DFT results

At the GGA-PBEsol level, ZnBeS2 (No. 115) shows a long-wavelength refractive index (mean over directions) of 2.395 and a birefringence (extraordinary less ordinary index) of 0.024. According to HSE, PbGe (Pmm2) (on the lattice of SnGe) has a density of states within about 0.2 eV of the Fermi level of 0.141 states/eV per atom. According to r²SCAN, Cu2MgGeSe3Te (No. 8) (remark: without LO-TO splitting) has a top optical phonon of 285 cm⁻¹. According to GGA-PBEsol, Ca4OS3 (No. 31) ([100]–[010] shear strain: +1.2%) (remark: without LO-TO splitting) has a top optical phonon of 374 cm⁻¹. At the HSE level, Au3Zn (No. 221) (remark: without LO-TO splitting) shows a top optical phonon of 144 cm⁻¹. According to TASK, NaGaGe (P63/mmc) (remark: doubtful) has a mean electron mass of 0.22 electron masses. According to HSE, Al5As2Sb3 (No. 166) (-3% biaxial strain parallel to (11-20)) has a volume of 20 Å³ per atom. At the MACE-MPA-0 (machine-learned potential) level, La2OSe2 (No. 72) shows an energy of formation of -2.6 eV per atom. At the GGA-PBEsol level, ZnCdMg2S4 (No. 111) shows a static permittivity of 8. According to r²SCAN, PdTa (No. 123) has a bulk modulus of 223 GPa. At the GGA-PBEsol level, AlGa7N4P4 (No. 156) shows a lowest optical phonon at the zone centre (negative if imaginary) of 43.11 cm⁻¹. According to rVV10, Sn2HfTe6 (No. 164) has a density of states within about 0.2 eV of the Fermi level of 0.523 states/eV per atom. According to LDA, AgInAu (Ima2) has an energy of formation of -0.1 eV per atom. At the r²SCAN level, Mo3Nb2Ti (No. 35) (+3.6% biaxial strain parallel to (100), zero out-of-plane strain) (remark: without LO-TO splitting) shows a top optical phonon of 214 cm⁻¹. At the B1WC level, Mg3SnTe4 (I-42m) shows a computed band gap of 1.6 eV. At the r²SCAN level, MgZr3O (Pm-3m) shows an energy of formation of -1.1 eV per atom. At the PET-OMat-S (machine-learned potential) level, Ir2PtNiAl2 (P4mm) shows a volume of 14 Å³ per atom. According to HSE, Cu3Pt2 (No. 12) has an energy of formation of -0.2 eV per atom. At the optB86b-vdW level, RbAuI2 (P63/mmc) shows a volume of 58 Å³ per atom. At the r²SCAN level, Cu4NiIr (No. 123) (remark: doubtful) shows an electron-phonon coupling constant λ of 0.293. According to GGA-PBEsol, SnCu2STeSe (No. 4) has an energy of formation of -0.2 eV per atom. According to TM, Cu5Ir (No. 155) has a computed band gap of 0.0 eV. According to HSE, CuPt2Nb (No. 123) has a volume of 15 Å³ per atom. At the PET-OMat-S (machine-learned potential) level, AlAg2NaCl6 (No. 146) shows an energy of formation of -1.3 eV per atom.